Formula  Symmetry  Method  Remark  Maximum zone-center phonon frequency (no LO-TO splitting) [cm-1]
ordered Ga0.5Al0.5P  R3m  GGA-PBEsol  without LO-TO splitting  448
BeCd3ZnTe5  R3m  GGA-PBEsol  without LO-TO splitting  462